DFT results

| crystal | case | method | remark | result |
|---|---|---|---|---|
| SiO2 on strained Si0.75Ge0.25(110), lattice-matched in-plane to Si | Si dangling bond (backed by three Si, a centre of the Pb family) near the interface, 0.7 Å into the Si0.75Ge0.25 from interface 2, total charge 0, reaction: Si-H + H2O → Si-OH + H2 | HSE06 | one path at one site in one model; the bonds that change differ from those named; not checked against measurements | transition state (TS) energy with the non-interacting neutral passivated defect and H2O gas molecule as the reference 1.94 eV |
| low quartz (silica) | germanium–hafnium complex (Ge_{Si}–Hf_{Si}), charge -1, spin 1/2, about C1 symmetry, nucleus: Hf with 5 O at 1.92 to 2.55 Å, part of the defect, 3.14 Å from the atom with the most spin | PBEsol on HSE06 geometries | a lower, rearranged state exists | net spin within the atom's Voronoi cell 0.004 electrons |
| Langmuir–Hinshelwood step MoOF4* + H* → MoOF3* + HF* on the (110) surface of Mo precovered with 10.7 H per nm² | 1.12 nm² cell | optB88-vdW//rev-vdW-DF2 | the same calculation in rev-vdW-DF2 missed its lab check on clean surfaces' barriers; the barrier may be too high, as the path starts above the reactants' lowest state; the barrier may be too low, as DFT didn't follow the whole path | energy barrier measured from the isolated adsorbed reactants 1.72 eV |
| AlAs:Si (F-43m, N_Si = 6.8×10²⁰ cm⁻³, 3.12% of As sites) | periodic array of neutral dopants, at the undoped r2SCAN lattice, no spin-orbit coupling | TASK on r2SCAN geometries | not checked against measurements | valence-band shift ΔE_v relative to the undoped crystal, aligned at the host cores 0.184 eV; fraction of spectral weight preserved at the valence band edge 83 %; projection of the VBM state onto Si 11 %; E_C(doped) − E_C(undoped) with the host cores aligned 0.033 eV; CBM spectral weight 100 %; atom-projected weight of Si at the conduction band edge E_C 1.1 % |